According to PET-MAD-S 1.6 (machine-learned potential), Si7C [P-43m] has a B0 of 106 GPa. According to GGA-PBE, scandium orthoaluminate [R32] (+2.4% uniaxial strain along [0001]) has a cell length a of 5.081 Å, a cell length c of 14.05 Å, a density of 3.804 g/cm³, an average distance from each atom to its closest neighbor of 1.982 Å, a d_min(Sc–first shell) of 2.031 Å and a largest Sc–ligand distance in the first coordination shell of 2.220 Å. In the lab, unstrained ScAlO3 (perovskite, Pnma) shows a density of 4.28 g/cm³. At the GFN1-xTB (tight binding) level, InGa2As3 [I-4m2] (+1.6% biaxial strain in the (001) plane, other dimensions held) (remark: without LO-TO splitting) shows a highest-frequency Γ mode without LO–TO splitting of 224 cm^-1. According to MEAM (force field), MnFe4Co2 [Fmm2] (+1.6% biaxial strain in the (001) plane, other dimensions held) has an E_strain of 7.452 meV per atom and a mean in-plane normal stress in the tension-positive convention of 6.157 GPa. According to GGA-PBE, SnSi4C5 [R3m] (-0.5% biaxial strain in the (0001) plane) has a lattice strain perpendicular to the (0001) planes of 0.115 %. According to WC, CdBi2O6 [C2/m] has a calculated band-gap energy of 0.0 eV. According to GGA-PBEsol, GaBN2 [P-4m2] has a B0 of 264 GPa. According to WC, CoAl4 [I4/m] has a near-Fermi-level density of states (DOS, window half-width ≈ 0.2 eV) of 0.465 states/eV per atom. According to DFT-LDA, Zr3S4Se2 [P3m1] has a calculated minimum direct band gap of 0.908 eV. According to WC, sodium tantalum oxide [P4/mbm] (at 8 GPa) (remark: doubtful: it includes the strain energy of another functional's geometry) has an enthalpy relative to the Pm-3m phase of -34.01 meV per atom. According to GGA-PBE, Co3NiSi8 [Pmmm] (+3% uniaxial strain along [001], other dimensions held) has a near-Fermi-level density of states (DOS, window half-width ≈ 0.4 eV) of 0.294 states/eV per atom and a stress along the uniaxial loading direction (positive for tension) of 7.598 GPa. According to PET-OMat-S (machine-learned potential), NbTi3Si4 [Pmmm] (+1% biaxial strain in the (001) plane) has an average volume per atom of 15 Å³/atom. At the PET-MAD-S 1.6 (machine-learned potential) level, silicon(IV) sulfide [Pa-3] (remark: doubtful: it includes the strain energy of another functional's geometry) shows a total-energy difference E − E_I-42d of 538.2 meV per atom. At the GGA-PBE level, GaAlO3 [Cm] (+4.5% uniaxial strain along [100]) shows a me* of 0.30 m_0. At the PBE+D3(BJ) level, ordered SnSSe0.75Te0.25 [P3m1] shows a near-Fermi-level density of states (DOS, window half-width ≈ 0.4 eV) of 0.161 states/eV per atom. At the PET-OMat-S (machine-learned potential) level, SrAg2As2 [P4/nmm] shows a B0 of 61 GPa. At the r2SCAN meta-GGA level, Ta3W2C5 [Immm] shows a near-Fermi-level density of states (DOS, window half-width ≈ 0.2 eV) of 0.378 states/eV per atom. At the GGA-PBEsol level, MgMnTe2 [P3m1] (on the lattice of MgZnTe2) shows a lowest zone-center optical phonon frequency (negative if imaginary) of 27.86 cm^-1. At the GGA-PBE level, Cd3SSeTe [I4mm] shows a near-Fermi-level density of states (DOS, window half-width ≈ 0.2 eV) of 0.148 states/eV per atom. According to GGA-PBEsol, GeSi5C5Sn [Cm] has an average volume per atom of 13 Å³/atom. At the GGA-PBEsol level, ordered Ba0.5Sr0.5HfO3 [P4/mmm] (+3.6% shear strain between [110] and [001]) (remark: doubtful) shows a hole conductivity effective mass (directional harmonic mean) of 1.240 m_0. At the vdW-DF-cx level, MgCoO2 [P3m1] (remark: not the ground state) shows a formation energy per atom of -1.7 eV per atom. According to r2SCAN meta-GGA, MoRu [P-6m2] (at 5 GPa) has a volume change of -1.634 %. At the r2SCAN meta-GGA level, MnFe2CoNi12 [R-3m] shows a calculated band-gap energy of 0.0 eV. According to GGA-PBE, Ni3SO6 [R3] (-0.75% biaxial strain in the (0001) plane) (remark: not the ground state) has an average volume per atom of 9 Å³/atom. According to PBE+D3(BJ), ordered InSe0.75S0.25 [P3m1] has a hole conductivity effective mass (directional harmonic mean) of 0.168 m_0, a polycrystalline shear modulus in the Voigt-Reuss-Hill approximation of 13.11 GPa, an isotropic Young's modulus in the Voigt–Reuss–Hill (VRH) scheme of 33.72 GPa, a C11 of 64.36 GPa and a C12 of 21.43 GPa. At the PET-OMAD-S (machine-learned potential) level, Al3GaN4 [P63mc] shows an average volume per atom of 11 Å³/atom. According to DFT-LDA, CoNiAsI [P3m1] has an average volume per atom of 19 Å³/atom. According to GLLB-SC, Ta3VO10 [Pm] (+3.6% biaxial strain in the (001) plane) (remark: doubtful) has a hole conductivity effective mass (directional harmonic mean) of 3.240 m_0. According to r2SCAN meta-GGA, Zr2WTaSi4 [Pm] has an average volume per atom of 16 Å³/atom. At the DFT-LDA level, cuprous bromide [P6_3/mmc] (remark: doubtful: it includes the strain energy of another functional's geometry) shows a total-energy difference E − E_Pa-3 of 24.91 meV per atom. At the WC level, W3GeSi5 [Fmm2] (-3% uniaxial strain along [001]) shows an average volume per atom of 14 Å³/atom.